First-principles data

According to DFT (PBEsol), SrPtAl2Si (Fmm2) has an atomic volume of 19 Å³/atom. According to MACE-MPA-0 (machine-learned potential), HfSnO₄ (No. 30) has an atomic volume of 12 Å³/atom. At the PET-OMat-S (machine-learned potential) level, Ta₃V₃Co₁₀ (No. 44) shows an atomic volume of 12 Å³/atom. At the r2SCAN meta-GGA level, Li6P2Te3Se5 (P1) shows an atomic volume of 26 Å³/atom. At the PET-MAD-S 1.6 (machine-learned potential) level, MoW5Al8 (Cmmm) shows an atomic volume of 15 Å³/atom. According to r2SCAN meta-GGA, BaSrS₁₂ (No. 5) has an atomic volume of 28 Å³/atom. According to MACE-MPA-0 (machine-learned potential), BaTaO₃ (No. 221) has an atomic volume of 14 Å³/atom. At the r2SCAN meta-GGA level, Zr₄C₂SO (No. 12) shows an atomic volume of 14 Å³/atom. According to DFT (PBEsol), Ti2CoCu2 (I4/mmm) has an atomic volume of 13 Å³/atom. According to r2SCAN meta-GGA, Hf₃Cr₃As₂P (No. 174) has an atomic volume of 15 Å³/atom. According to r2SCAN meta-GGA, Rh3Sn4 (R-3m) has an atomic volume of 20 Å³/atom. At the r2SCAN meta-GGA level, Ta2MoZn2 (P4/mbm) shows an atomic volume of 16 Å³/atom.